{"compound": "SrPt2Al", "space_group": "Pnma", "method": "r²SCAN", "states at Fermi level with spin-orbit coupling [per eV per atom]": 0.33}